First-principles data

r2SCAN meta-GGA predicts that ErFe2B2 (space group I4/mmm, no. 139) (remark: metallic, and in good metals electrons carry most of the heat) has a B/G ratio of 1.70, a longitudinal elastic wave velocity (vl) of 5.89 km/s, a transverse wave speed cT of 3.38 km/s, an average sound velocity of 3.76 km/s, a Debye temperature θD of 498 K and a κL,min of 1.4 W m-1 K-1.

r2SCAN meta-GGA predicts that Y2NiIr3Ge4 (space group P-4m2, no. 115) has a calculated band gap Eg of 0.00 eV.